[transition-state theory on r²SCAN+rVV10 (no better than guessing on published processes)] bare W(110) surface relative to amorphous SiO₂ with 4.1 OH nm⁻², initial uptake of HfCl4 after the inhibitor hexafluoroacetylacetone (enol) (100 Pa; a full layer wherever it stays), precursor partial pressure 10 Pa (remark: this method missed its lab check on sticking probabilities; first steps on ideal surfaces, not a film's selectivity; one patch of a glass that a learned potential made; the slab has a lower form; this approach missed its lab check on selectivity; uptake on W(110) is rough): base-10 logarithm of the uptake rate on W(110) relative to SiO₂ at 150 °C = 0.0